Computed values

r²SCANh run on MgSnAsP (#24) (remark: without LO-TO splitting) finished: highest zone-center phonon = 343 cm⁻¹
DFT-r2SCAN run on Ca3Ge9B36C (#160) (remark: without LO-TO splitting) finished: highest zone-center phonon = 1039 cm⁻¹
r²SCAN+rVV10 run on InAlSb2 (#115) (remark: without LO-TO splitting) finished: highest zone-center phonon = 314 cm⁻¹
r²SCAN0 run on potassium hexafluoroyttrate (#14) (remark: without LO-TO splitting) finished: highest zone-center phonon = 473 cm⁻¹
r²SCAN0 run on Sr4CaO5 (#87) (remark: without LO-TO splitting) finished: highest zone-center phonon = 389 cm⁻¹
DFT-r2SCAN run on NbSbO5 (#9) (remark: without LO-TO splitting) finished: highest zone-center phonon = 970 cm⁻¹
r²SCANh run on Zn3TeS2 (#9) (remark: without LO-TO splitting) finished: highest zone-center phonon = 317 cm⁻¹
r²SCAN+rVV10 run on Ag2HgGeTe3S (Cm) (remark: without LO-TO splitting) finished: highest zone-center phonon = 360 cm⁻¹
r²SCAN+rVV10 run on Ag2SnSeS2 (#36) (remark: without LO-TO splitting) finished: highest zone-center phonon = 364 cm⁻¹
DFT-r2SCAN run on Gd3YO6 (#148) (remark: without LO-TO splitting) finished: highest zone-center phonon = 605 cm⁻¹
r²SCANh run on Zr3SiO8 (#121) (remark: without LO-TO splitting) finished: highest zone-center phonon = 859 cm⁻¹
DFT-HSE06 run on W3As2O12 (P21/c) (remark: without LO-TO splitting) finished: highest zone-center phonon = 1056 cm⁻¹
DFT-r2SCAN run on α-zinc orthovanadate (remark: without LO-TO splitting) finished: highest zone-center phonon = 899 cm⁻¹
DFT-HSE06 run on KAsTeO6 (#149) (remark: without LO-TO splitting) finished: highest zone-center phonon = 743 cm⁻¹
DFT-r2SCAN run on Ba3Hf2O7 (#139) (remark: without LO-TO splitting) finished: highest zone-center phonon = 675 cm⁻¹
r²SCAN0 run on NaAg2GaF6 (#14) (remark: without LO-TO splitting) finished: highest zone-center phonon = 556 cm⁻¹